| formula | space group | method | formation energy [eV/atom] |
|---|---|---|---|
| rhombohedral Cd4Hg3S6Se | R3m | r2SCAN meta-GGA | -0.54 |